Simulation summary

the reaction MoO2(CH3)Cl* → MoO2Cl* + CH3* on Mo(110) | optB88-vdW//rev-vdW-DF2 (remark: the same calculation in rev-vdW-DF2 missed its lab check; the barrier may be too low, as DFT didn't follow the whole path) | activation barrier from the adsorbed reactant: 0.35 eV
reaction Ru(CH2CHCHCH2)(PhEt)* → Ru(CH2CHCHCH2)* + PhEt* on Ru(0001) precovered with 10.1 H per nm², 1.59 nm² cell, PhEt: ethylbenzene | r²SCAN+rVV10//rev-vdW-DF2 (remark: the same calculation in rev-vdW-DF2 missed its lab check on clean surfaces' barriers; the barrier may be far too high, as the path may not begin at the reactant's lowest pose; the search may have missed a lower arrangement of the layer) | activation barrier from the adsorbed reactant: 0.51 eV | energy of the transition state relative to the gas-phase reactant: -2.78 eV
reaction CO* → C* + O* on Rh(111) precovered with 4.0 CHC per nm², 1.01 nm² cell | RPBE//rev-vdW-DF2 (remark: the surface itself rearranges; the barrier may be too high, as the path starts above the reactants' lowest state; the layer rearranges into a higher form than its reference, and a lower one may exist) | activation barrier from the adsorbed reactant: 3.75 eV